Simulation summary

AM05 gives WRu3Co2 [P-6m2] an enthalpy of formation of 0.17 eV atom⁻¹.
HSE06+D3(BJ) gives ordered Ta1.5Nb1.5S2 [Amm2] (remark: doubtful: it relaxed to a cell whose proportions differ from the given one's by over 8%) an enthalpy of formation of -0.92 eV atom⁻¹.
GGA-PBEsol gives ordered Cd0.4Zn0.6Se [I-4m2] an enthalpy of formation of -0.62 eV atom⁻¹.
LAK gives SnPS3 [R-3] (remark: doubtful: it includes the strain energy of another functional's geometry) an enthalpy of formation of -0.39 eV atom⁻¹.